First-principles data

compound  symmetry  system  method  remark  result
Ti₄TaC₅  I4/m  -  PET-OMAD-S (machine-learned potential)  -  formation energy per atom -0.94 eV/atom
Hf₃In  P6₃/mmc  -  BLYP  doubtful: it includes the strain energy of another functional's geometry  formation energy per atom -0.03 eV/atom
CI₃F₃Ge  C2/m  -  HSE06+BSE  -  Eb (lowest direct exciton) 1.321 eV
Ba₄O₃  R3̄m  at 4 GPa  rev-vdW-DF2  -  mean density of states in a window of roughly ±0.2 eV centred on EF 0.368 states/eV per atom